First-principles data

- Zr5Ag (P4/mmm, no. 123), neutral vacancy on the zirconium sublattice (site 1 of 3), 24-atom supercell: mBEEF density of states within about 0.4 eV of the Fermi level 1.069 states/eV per atom
- Sc6FeSe2 (10-10) surface (P-62m, no. 189), 12.7 Å slab: PBEsol+DMFT theoretical band gap 0.0 eV
- EuH2 (001) surface (Pnma, no. 62), 6.9 Å slab: DFT (r2SCAN) (remark: doubtful: it includes the strain energy of another functional's geometry) surface energy 0.8 J/m²
- Nb3WMn8 (P3m1, no. 156): DFT (PBEsol) density of states within about 0.4 eV of the Fermi level 1.419 states/eV per atom
- ZrRhAs (F-43m, no. 216), neutral vacancy on the arsenic sublattice, relative to the pure elements, supercell of 24 atoms: hybrid DFT (HSE06) (remark: doubtful: it includes the strain energy of another functional's geometry) formation energy 5.2 eV
- trirutile NiTa2O6, vanadium atom occupying a tantalum lattice site, sublattice concentration 1/8: DFT (r2SCAN) substitution energy 2.5 eV
- MoNi5 (F-43m), W substituting for Mo, 1 in 4: hybrid DFT (HSE06) substitution energy -0.2 eV
- open-framework Si (Si24), substitutional niobium dopant (site 2 of 3), sublattice concentration 1/36: PBEsol+DMFT largest lasting moment of a d shell in the paramagnet 0.933 μB, largest instantaneous moment of a d shell 1.864 μB
- AgCuSb (001) surface (P4/nmm, no. 129), 12.6 Å slab: WC work function 4.5 eV
- TiTa4NbC6 (Pmm2, no. 25), manganese atom occupying a niobium lattice site, sublattice concentration 1/4: DFT (PBEsol) substitution energy 2.5 eV
- NbMo2ReS8 (Pmm2, no. 25), selenium atom occupying a sulfur lattice site (next to 1 Mo and 2 Re), sublattice concentration 1/16: rVV10 (remark: doubtful: the cell isn't fully relaxed) density of states within about 0.4 eV of the Fermi level 0.421 states/eV per atom
- CdS (P42/mnm, no. 136): MS2 theoretical smallest direct gap 1.593 eV [lab value: CdS (greenockite, P63mc): band gap 2.4 eV]
- Pt3Si (I4/mcm, no. 140): PET-OMat-S (machine-learned potential) volume 15 Å³ per atom
- Ag2In3Bi (110) surface (Fmm2, no. 42), 4.9 Å slab: hybrid DFT (HSE06) (remark: doubtful) work function 4.3 eV
- Cu3Sn (P63/mmc, no. 194), cobalt atom occupying a tin lattice site, sublattice concentration 1/6: hybrid DFT (HSE06) density of states within about 0.4 eV of the Fermi level 0.230 states/eV per atom, spin polarisation near the Fermi level -1.31 %, net spin moment of the cell 2.076 μB, largest spin moment on one atom 2.028 μB
- InGa2BAs4 (11-20) surface (R3m, no. 160), 7.8 Å slab: r2SCAN+D3(BJ) (remark: doubtful: it includes the strain energy of another functional's geometry) surface energy 0.6 J/m²